Simulation summary

reidite (ZrSiO4), (0 0 1) surface plane, 7.8 Å film by MACE-MPA-0+D3(BJ) (machine-learned potential) => surface energy 1.20 J/m²